| Formula | Space group | Theory | Result |
|---|---|---|---|
| Zr2AgLiN2S2 | Pm | r²SCAN | E_hull (compound itself excluded from the hull) 64 meV/atom |
| CuCo2Ge3 | P21/c | r²SCAN | E_hull (compound itself excluded from the hull) 36 meV/atom; cohesive energy Ec 4.20 eV per atom; DOS at EF 0.16 per eV per atom |
| CrInZn2S5 | P3m1 | r2SCAN+rVV10 | E_hull (compound itself excluded from the hull) 50 meV/atom |
| Sn2GeAs4 | P-1 | r2SCAN+rVV10 | E_hull (compound itself excluded from the hull) 31 meV/atom |